Calculated properties

formula & system & functional & remark & result \\
\hline
(Si2Ga)≡N• dangling bond near the Si$_3$N$_4$/polar Al$_{0.25}$Ga$_{0.75}$N interfaces & a-Si$_3$N$_4$, 1.3 Å from interface 1 on metal-polar Al$_{0.25}$Ga$_{0.75}$N(0001) & HISS & one site in one model; the carrier is trapped on other atoms nearby; involves a charge at which the stack's own anions bond to each other; the same calculation in HSE06 missed its lab check & effective correlation energy U for defect charge q = 0 0.30 eV \\
V_Al near the Al$_2$O$_3$/Al$_{0.25}$Ga$_{0.75}$N(0001) interface & 3.4 Å into Al$_{0.25}$Ga$_{0.75}$N from interface 1, Ga-polarity (0001) face of Al$_{0.25}$Ga$_{0.75}$N touching Al$_2$O$_3$, 4 bonds to N & HSE & one site in one model; the defect moves or rebonds away from this site; this method missed its lab check & effective correlation energy U for defect charge q = +3 0.62 eV \\
O interstitial at SiO$_2$/4H-SiC interfaces on the two polar faces & 0.6 Å into the amorphous SiO$_2$ from interface 2, the C face, (000-1), of 4H-SiC against SiO$_2$, bonded to 2 Si at charge 0, bonded to 2 Si at charge -2 & TASK & one site in one model; includes a wider rearrangement of the stack; its rebonding leaves an atom further out short of a bond; the defect moves or rebonds away from this site; not converged with the cell's size; the same calculation in HSE06 missed its lab check & effective correlation energy U for defect charge q = -1 -0.27 eV \\
interstitial O near the orthorhombic Hf$_{0.5}$Zr$_{0.5}$O$_2$(100)/amorphous SiO$_2$ interface & 1.6 Å into the orthorhombic Hf0.5Zr0.5O2 from interface 2, bonded to 2 Hf + 1 O + 1 Zr at charge +2, bonded to 1 Hf + 2 Zr at charge -2 & TASK & one site in one model; its depth differs with its charge; the same calculation in HSE06 missed its lab check & effective correlation energy U for defect charge q = +1 0.92 eV \\
interstitial H near the HfO$_2$/GaN(0001) interface & depth 5.1 Å in GaN from interface 2 (N-polar (000-1) GaN/HfO$_2$), q = +1: bonded to 1 N, q = -1: bonded to 3 Ga & TASK & one site in one model; the same calculation in HSE06 missed its lab check & effective correlation energy U for defect charge q = 0 -2.62 eV \\
a Si vacancy near the interface of pseudomorphic Si0.5Ge0.5 on Si(001) & 2.1 Å into the Si0.5Ge0.5 from interface 1, at a site bonded to 1 Ge + 3 Si & HSE & one site in one model; this method missed its lab check & effective correlation energy U for defect charge q = -1 0.31 eV \\
N on O's site near the interface of amorphous HfO2 on amorphous In3GaZn2O8 & 0.5 Å into the amorphous HfO2 from interface 1, at a site bonded to 2 Hf + 1 In + 1 Zn & r²SCAN & one site in one model; includes a wider rearrangement of the stack; not converged with the cell's size; the same calculation in HSE06 missed its lab check & effective correlation energy U for defect charge q = +4 0.65 eV; effective correlation energy U for defect charge q = +3 -1.12 eV; effective correlation energy U for defect charge q = +2 0.71 eV; effective correlation energy U for defect charge q = +1 0.05 eV \\
interstitial O in amorphous In-Ga oxide (In:Ga = 1:1) & at a site where it rests at charge 0 as a peroxide ion, with O bonded to In at 2.26 Å, In at 2.31 Å, In at 2.41 Å, and O bonded to In at 2.16 Å, In at 2.30 Å & HISS & a learned potential made the glass; not checked against measurements, and a related check on crystals missed; a single hole may be bound too weakly; one site in one model; a lower form of another sort isn't counted & effective correlation energy U_eff -1.32 eV \\
interstitial hydrogen near the Si(001)/SiO$_2$ interface (model 2) & bonded to 2 Si (charge +1) or 1 Si (charge -1), 1.4 Å into Si from interface 1 & r²SCAN & one site in one model; includes a wider rearrangement of the stack; the same calculation in HSE06 missed its lab check & effective correlation energy U for defect charge q = 0 0.40 eV \\
substitutional N on an O site near the amorphous Al$_2$O$_3$/amorphous In$_3$GaZn$_2$O$_8$ interface & 3-coordinated site (all Al) in amorphous Al$_2$O$_3$, 0.2 Å away from interface 1 & HSE & one site in one model; not converged with the cell's size; this method missed its lab check & effective correlation energy U for defect charge q = +1 0.23 eV \\
As vacancy near the Al$_2$O$_3$/Ga-terminated GaAs(001) interface & 4.7 Å deep in GaAs, measured from interface 1 (upper cation-terminated (001) face of GaAs against Al$_2$O$_3$), 4 Ga neighbours & HISS & one site in one model; a nearby site is lower; a lower state of another sort isn't counted; the same calculation in HSE06 missed its lab check & effective correlation energy U for defect charge q = +2 -0.19 eV \\
As_Ga near the interface of Al$_2$O$_3$-capped, cation-terminated In$_{0.5}$Ga$_{0.5}$As(001) & IF 1, upper cation-terminated (001) In$_{0.5}$Ga$_{0.5}$As face against Al$_2$O$_3$, depth 0.6 Å in In$_{0.5}$Ga$_{0.5}$As, NN: 2 As, 2 O & r²SCAN & one site in one model; not converged with the cell's size; the same calculation in HSE06 missed its lab check & effective correlation energy U for defect charge q = +1 -0.22 eV; effective correlation energy U for defect charge q = 0 1.41 eV \\
single arsenic vacancy near the interface of fully strained Al$_{0.25}$Ga$_{0.75}$As on (001)-oriented GaAs & distance into Al$_{0.25}$Ga$_{0.75}$As from interface 1: 2.1 Å, first coordination shell of 1 Al and 3 Ga & HSE & one site in one model; this method missed its lab check & effective correlation energy U for defect charge q = +2 -0.33 eV; effective correlation energy U for defect charge q = +1 0.97 eV \\
substitutional N on an O site near the amorphous SiO$_2$/amorphous InGaZnO$_4$ interface & site with 1 Ga, 1 In and 1 Zn neighbors in amorphous InGaZnO$_4$, 6.5 Å away from interface 1 & HSE & one site in one model; includes a wider rearrangement of the stack; not converged with the cell's size; an unsure charge correction; this method missed its lab check & effective correlation energy U for defect charge q = +3 -0.63 eV \\
C interstitial near the Al$_2$O$_3$/4H-SiC(0001) interface & a-Al$_2$O$_3$ on 4H-SiC(000-1), C face, interface 2, 4.0 Å into the Al$_2$O$_3$, neighbours 1 Al, 2 O at q = +2, 5 Al at q = -4 & r²SCAN & one site in one model; includes a wider rearrangement of the stack; not converged with the cell's size; the same calculation in HSE06 missed its lab check & effective correlation energy U for defect charge q = +1 -0.47 eV \\
Ga vacancy near the HfO$_2$/GaAs(110) interface & IF 2, lower (110) GaAs face against HfO$_2$, depth 1.1 Å in GaAs, NN: 3 As, 1 O & TASK & one site in one model; includes a wider rearrangement of the stack; the defect moves or rebonds away from this site; not converged with the cell's size; the same calculation in HSE06 missed its lab check & effective correlation energy U for defect charge q = -1 1.06 eV; effective correlation energy U for defect charge q = -2 -0.87 eV \\
a Si dangling bond (backed by three N) near the interface of Si3N4 on GaN(1-100) & 5.0 Å into the amorphous Si3N4 from interface 2 & HISS & one site in one model; the same calculation in HSE06 missed its lab check & effective correlation energy U for defect charge q = 0 -0.05 eV \\
an Al vacancy near the interface of pseudomorphic Al0.25Ga0.75N on GaN(0001) & 1.6 Å into the Al0.25Ga0.75N from interface 1, the Ga face, (0001), of GaN against Al0.25Ga0.75N, at a site bonded to 4 N & r²SCAN & one site in one model; a broken-symmetry spin state; the same calculation in HSE06 missed its lab check & effective correlation energy U for defect charge q = 0 0.93 eV \\
self-trapped holes (a peroxide at charge +2) in amorphous Ga-Zn oxide (Ga:Zn = 1:5) & on atoms within a few Å of an O site at the top of the valence band, originally bonded to Ga at 1.89 Å, Zn at 2.02 Å, Zn at 2.08 Å, Zn at 2.16 Å & HSE & a learned potential made the glass; not checked against measurements, and a related check on crystals missed; a single hole may be bound too weakly; one site in one model; includes a lasting rearrangement of the glass; a lower form of another sort isn't counted & effective correlation energy U_eff -1.84 eV \\
substitutional In on the P site near the interface of In$_{0.5}$Ga$_{0.5}$As grown pseudomorphically on InP(001) & 5.2 Å inside the InP layer from interface no. 1, 4-fold In coordination & HSE & one site in one model; this method missed its lab check & effective correlation energy U for defect charge q = 0 0.33 eV; effective correlation energy U for defect charge q = -1 0.41 eV \\
V_O defect in the interface region of a-ZrO$_2$ on a-Al$_2$O$_3$ & d = 0.1 Å from interface 1 into a-Al$_2$O$_3$, first shell 2 Al / 1 Zr & HSE & one site in one model; this method missed its lab check & effective correlation energy U for defect charge q = 0 1.18 eV; effective correlation energy U for defect charge q = -1 0.55 eV \\
interstitial H near the HfSiO$_4$/Si(001) interface & 0.1 Å into the Si from interface 2, the lower (001) face of Si against HfSiO4, bonded to 1 O at charge +1, bonded to 1 Si at charge -1 & HISS & one site in one model; its rebonding leaves an atom further out short of a bond; the same calculation in HSE06 missed its lab check & effective correlation energy U for defect charge q = 0 -0.35 eV \\
In_As near the HfO$_2$/In-terminated InAs(001) interface & 5.0 Å into the InAs from interface 2, the lower cation-terminated (001) face of InAs against HfO2, at a site bonded to 4 In & HISS & one site in one model; includes a wider rearrangement of the stack; its depth differs with its charge; the same calculation in HSE06 missed its lab check & effective correlation energy U for defect charge q = +3 -0.23 eV \\
an O vacancy near the interface of orthorhombic Hf0.5Zr0.5O2(100) on amorphous Al2O3 & 2.1 Å into the orthorhombic Hf0.5Zr0.5O2 from interface 1, at a site bonded to 2 Hf + 1 Zr & HSE & one site in one model; this method missed its lab check & effective correlation energy U for defect charge q = +1 0.33 eV; effective correlation energy U for defect charge q = 0 1.07 eV; effective correlation energy U for defect charge q = -1 -0.36 eV \\
interstitial H near the interface of pseudomorphic Ge on Si(001) & 0.0 Å into the Si from interface 1, bonded to 1 Ge + 1 Si at charge +1, bonded to 1 Si at charge -1 & TASK & one site in one model; the same calculation in HSE06 missed its lab check & effective correlation energy U for defect charge q = 0 -0.40 eV \\
V_Ge near the SiO$_2$/Si$_{0.5}$Ge$_{0.5}$(001) interface with Si$_{0.5}$Ge$_{0.5}$ coherently strained to Si & distance into Si$_{0.5}$Ge$_{0.5}$ from interface 2: 4.9 Å, first coordination shell of 2 Ge and 2 Si & TASK & one site in one model; a nearby site is lower; a lower state of another sort isn't counted; the defect moves or rebonds away from this site; not converged with the cell's size; the same calculation in HSE06 missed its lab check & effective correlation energy U for defect charge q = -1 0.40 eV; effective correlation energy U for defect charge q = -2 0.82 eV \\
interstitial hydrogen near the interface of amorphous Al$_2$O$_3$ on (-201) β-Ga$_2$O$_3$ & 0.2 Å into the β-Ga2O3 from interface 1, bonded to 1 O at charge +1, bonded to 3 Al at charge -1 & r²SCAN & one site in one model; the same calculation in HSE06 missed its lab check & effective correlation energy U for defect charge q = 0 -2.87 eV \\
V_O near the interface of amorphous HfO$_2$ deposited on monolayer WSe$_2$ & 3-coordinated site (all Hf) in amorphous HfO$_2$, 6.3 Å away from interface 1 & HISS & one site in one model; a nearby site is lower; a lower state of another sort isn't counted; includes a wider rearrangement of the stack; not converged with the cell's size; a lower structure may be missing; the same calculation in HSE06 missed its lab check & effective correlation energy U for defect charge q = +1 -0.22 eV \\
Cu on Si's site near the interface of pseudomorphic Si0.75Ge0.25 on Si(001) & 2.0 Å into the Si from interface 1, at a site bonded to 4 Si & r²SCAN & one site in one model & effective correlation energy U for defect charge q = +1 0.24 eV; effective correlation energy U for defect charge q = 0 0.23 eV; effective correlation energy U for defect charge q = -1 0.41 eV \\
interstitial O in amorphous In-Zn oxide (In:Zn = 1:1) & at a site where it rests at charge 0 as a peroxide ion, with O bonded to Zn at 1.99 Å, Zn at 2.16 Å, In at 2.21 Å, and O bonded to Zn at 2.12 Å, Zn at 2.19 Å, In at 2.30 Å & HSE06 (relaxed in HSE06) & a learned potential made the glass; not checked against measurements, and a related check on crystals missed; one site in one model; includes a lasting rearrangement of the glass & effective correlation energy U_eff -0.66 eV \\
interstitial Si near the interface of Si4O5N2 on Si(001) & 0.3 Å past interface 1 into the amorphous Si$_4$O$_5$N$_2$, for q = +2 bound to 1 N + 3 Si, for q = -2 bound to 1 O + 2 Si & HISS & one site in one model; includes a wider rearrangement of the stack; the defect moves or rebonds away from this site; not converged with the cell's size; a charge may be bound only by the small cell; the same calculation in HSE06 missed its lab check & effective correlation energy U for defect charge q = 0 4.13 eV \\
Ga vacancy near the interface of SiO$_2$ on polar GaN & GaN side of interface 2, the N-face (000-1) of GaN facing SiO$_2$, 3.9 Å in, 4 N neighbours & r²SCAN & one site in one model; not converged with the cell's size; an unsure charge correction; the same calculation in HSE06 missed its lab check & effective correlation energy U for defect charge q = -2 0.34 eV \\